ScNi2Ga2 (I4/mmm, tetragonal) | SevenNet-0 (machine-learned potential) | E_f -0.5 eV per atom
Rb4TlF5 (I4, tetragonal) | DFT-PBEsol | electron effective mass 1.05 m_e
Fr2AuCl5 (P4/mmm, tetragonal) | AM05 (remark: doubtful: it relaxed to a cell whose proportions differ from the given one's by over 8%) | V/N 38 Å3/atom
MnZn5 (Cmmm, orthorhombic) | hybrid DFT (HSE06) | bulk modulus B0 64 GPa
CdHgSTe (R3m, rhombohedral), ε_biax = -3.6% in the (10-10) plane, all other strains zero | HISS | computed band gap Eg 0.2 eV
BeZn3S4 (P-43m, cubic), +0.8% strain applied along the [001] axis | DFT-PBEsol | static dielectric constant κ 9
NiCu2Zn (P4/mmm, tetragonal) | PET-OMAD-S (machine-learned potential) | elastic stiffness constant C44 92.44 GPa | ν_VRH 0.319 | speed of sound (longitudinal, polycrystalline) 5.178 km/s | polycrystalline transverse sound velocity 2.668 km/s | Debye temperature derived from elastic moduli 395.2 K
ZnCu2 (Fd-3m, cubic) | DFT (r2SCAN) | mean density of states in a window of roughly ±0.2 eV centred on EF 0.367 states/eV per atom
GaAlN2 (Pmc2_1, orthorhombic), -3% equibiaxial strain in (001) | hybrid DFT (HSE06) | V/N 10 Å3/atom
YAlO3 (Pnma), at 6 GPa | DFT (r2SCAN) | static dielectric constant κ 16 [expt.: YAlO3 (Pnma) at ambient pressure: static permittivity 16 (300 K, at 10 GHz)]
Cu2IrZn (P4/mmm, tetragonal) | DFT-PBEsol | E_f -0.1 eV per atom
Y2SiBr2 (R-3m, rhombohedral) | DFT (LDA) | frequency of the lowest Γ-point optical mode (negative values denote imaginary frequencies) 79.29 1/cm
BeSiBi2 (I-42d) | hybrid DFT (HSE06) | orientationally averaged effective hole mass (harmonic average) 0.090 m_e
Ga2Al2BP5 (R3m), +0.5% biaxial strain in the (10-10) plane | GFN1-xTB (tight binding) | energy difference ΔE with respect to the unstrained lattice 0.456 meV/atom | mean in-plane normal stress in the tension-positive convention 0.734 GPa
MgAs2O6 (P-31m, trigonal), under uniaxial strain of -2.4% in the [11-20] direction, other dimensions fixed | hybrid DFT (HSE06) | frequency of the lowest Γ-point optical mode (negative values denote imaginary frequencies) 204.9 1/cm
MgSn2HgTe4 (P2/m, monoclinic) | vdW-DF3-opt1 | mean density of states in a window of roughly ±0.2 eV centred on EF 0.302 states/eV per atom
Li2BaTiO4 (I-42m, tetragonal) | PBEsol+U | static dielectric constant κ 11
Cu2AlGa3O8 (R-3m) | DFT-PBEsol | E_f -1.7 eV per atom
ZrSc2Pt3Pd3In3 (Imm2, orthorhombic), ε_biax = +2% in the (100) plane, all other strains zero | HISS | computed band gap Eg 0.0 eV
Cr2InB2 (Cmmm, orthorhombic), +4.5% strain applied along the [010] axis | hybrid DFT (HSE06) | V/N 11 Å3/atom
HfS2 (hafnium disulfide) (Pnma, orthorhombic) | DFT (r2SCAN) | frequency of the lowest Γ-point optical mode (negative values denote imaginary frequencies) 43.98 1/cm
NaBeP (P-6m2) | AM05 | frequency of the lowest Γ-point optical mode (negative values denote imaginary frequencies) 145.6 1/cm
LiZnSb (F-43m) | DFT (r2SCAN) | V/N 21 Å3/atom
LaZnSi (I4_1md, tetragonal) | optB88-vdW (remark: doubtful: it includes the strain energy of another functional's geometry) | E_f -0.6 eV per atom